First-principles data

| Crystal | Space group | Case | Method | Remark | Surface energy [J/m2] | experiment |
|---|---|---|---|---|---|---|
| Li2O | Fm-3m | (111) surface, 5.3 Å film | PBE+D3 | doubtful: it includes the strain energy of another functional's geometry | 1.03 | - |
| (110)-oriented cubic LiAg₂Cd surface | Fm3̄m | 7.0 Å slab | PBE+D3 | doubtful: it includes the strain energy of another functional's geometry | 1.20 | - |
| rock-salt NbC | Fm-3m | (001) surface, 8.9 Å film | PET-OMat-S (machine-learned potential) | - | 1.09 | NbC (Fm-3m): mean surface energy 2.35 J/m² |
| (001)-oriented orthorhombic CsI₃ surface | Pnma | 5.2 Å slab | PBEsol | doubtful: it includes the strain energy of another functional's geometry | 0.10 | - |
| (110)-oriented cubic TaNiSi surface | F4̄3m | 4.0 Å slab | SevenNet-l3i5 (machine-learned potential) | - | 1.93 | - |
| (001)-oriented monoclinic CaMgO₄ surface | P2₁/c | 10.3 Å slab | PBEsol | - | 0.67 | - |
| (101̄0)-oriented trigonal PdCrSb₂ surface | P3̄m1 | 3.5 Å slab | SevenNet-0 (machine-learned potential) | - | 0.56 | - |
| (001)-oriented orthorhombic Ta₂NbGe₄Si₂ surface | C222 | 6.7 Å slab | PBEsol | - | 2.09 | - |
| (010)-oriented orthorhombic Ta₂O₅ surface | Pmmn | 13.1 Å slab | optB86b-vdW | doubtful: it includes the strain energy of another functional's geometry | 0.93 | - |
| (010)-oriented orthorhombic InGaAlAs₃ surface | Imm2 | 10.4 Å slab | r2SCAN | doubtful: it includes the strain energy of another functional's geometry | 0.70 | - |
| (100)-oriented orthorhombic W₂Co₂BAs surface | Pmn2₁ | 5.1 Å slab | LDA | doubtful: it includes the strain energy of another functional's geometry | 3.20 | - |
| (101̄0)-oriented C14 ZrOs₂ surface | - | 9.0 Å slab | LDA | doubtful: it includes the strain energy of another functional's geometry | 3.37 | - |
| (001)-oriented orthorhombic FeB surface | Cmcm | 7.4 Å slab | PBE | - | 3.05 | - |
| (010)-oriented orthorhombic Ni₂GeSi surface | Pmc2₁ | 11.3 Å slab | PBEsol | - | 2.25 | - |
| (110)-oriented tetragonal WGeSi surface | I4mm | 11.6 Å slab | optB86b-vdW | doubtful: it includes the strain energy of another functional's geometry | 2.29 | - |
| (111)-oriented fcc Ir surface | - | 11.2 Å slab | MEAM (force field) | - | 2.84 | - |
| (110)-oriented tetragonal TiRuNiAl surface | P4mm | 10.7 Å slab | PBEsol | - | 2.09 | - |
| (010)-oriented orthorhombic MgFeF₄ surface | Cmmm | 10.2 Å slab | WC | doubtful: it includes the strain energy of another functional's geometry | 0.84 | - |
| Pt2Bi3Sb | R-3 | (0001) surface, 11.9 Å film | PBEsol | - | 1.04 | - |
| (001)-oriented cubic Rh surface | Fm3̄m | 9.5 Å slab | PET-MAD-S 1.6 (machine-learned potential) | - | 2.61 | - |
| (010)-oriented monoclinic CaZrCo₄Si₄ surface | C2/m | 3.8 Å slab | SevenNet-l3i5 (machine-learned potential) | - | 1.86 | - |
| (100)-oriented tetragonal NbAs surface | I4₁md | 5.2 Å slab | PET-OMAD-S (machine-learned potential) | - | 2.42 | - |
| (100)-oriented orthorhombic CsCNS surface | Pnma | 8.2 Å slab | PET-OMAD-S (machine-learned potential) | - | 0.09 | - |
| (010)-oriented orthorhombic InGa₂Al₂As₅ surface | Imm2 | 4.0 Å slab | TPSS | doubtful: it includes the strain energy of another functional's geometry | 0.48 | - |